Calculated properties

- InSrZn2 (space group R3m, rhombohedral), (11-20) slab, 4.4 Å film: r2SCAN+SOC density of states within about 0.2 eV of the Fermi level 0.845 states/eV per atom
- Li3CuCl4 (space group R3m), (11-20) surface, 7.6 Å film: r²SCAN surface energy 0.23 J/m2
- rhombohedral Sb2Te3, Re(Sb), 1 in 14: HSE06 (remark: doubtful: a hybrid seldom loses a moment, so this one has probably kept a false state from its start) computed widest gap near the Fermi level 0.551 eV, computed gap between filled and empty levels 0.551 eV, net spin moment of the cell 0.000 μB, largest spin moment on one atom 0.000 μB; vs measured: undoped Sb2Te3 (tetradymite, R-3m): band gap 0.3 eV (298 K)
- MAX-phase CGaNb2, Cd(Ga), 1 in 8: TM (remark: doubtful: it includes the strain energy of another functional's geometry) substitution energy 1.17 eV
- Au5Co, thin film exposing the (101) face, about 11 Å thick ({331} on the underlying cubic axes), with Ni for the outermost Au: PBEsol work function 4.84 eV
- MgMn2O8 (space group P-3m1, trigonal), 2D sheet, 2 layers: LDA electron affinity 6.96 eV
- Cd5HgS3Se3 (space group P3m1, trigonal), Ga(Hg), 1 in 4: HSE06 computed widest gap near the Fermi level 1.101 eV, computed gap between filled and empty levels 0.000 eV
- Fe2NiGa (space group F-43m), (110) surface, 8.0 Å film: PBEsol density of states within about 0.2 eV of the Fermi level 0.748 states/eV per atom, spin polarisation near the Fermi level -33.37 %, largest spin moment on one atom 2.760 μB